compound & case & theory & remark & ΔE_ads before reaction (negative if bound) [eV] & ΔE (separated reactants → product, best site) [eV] \\
\hline
unmodified α-MoO₃(010) surface & ligand transfer O* + TaF5 → O-TaF4* + F*, which hands F to a top Mo atom (originally bonded to 6 O), cell area 1.29 nm² & HSE06-D3(BJ)//r2SCAN+rVV10 & not checked against measurements; the slab may be too thin & -0.69 & -0.28 \\